{"compound": "Al₈Ni₇Ca", "space_group": "R3m, rhombohedral", "system": "He interstitial defect", "method": "r2SCAN", "change in total magnetic moment of the cell on adding one He atom [Bohr magnetons]": 0.00}
{"compound": "Ir₂Rh₅Ta₄Hf₂Sb₇", "space_group": "C2, monoclinic", "system": "He interstitial defect", "method": "r2SCAN", "change in total magnetic moment of the cell on adding one He atom [Bohr magnetons]": 0.00}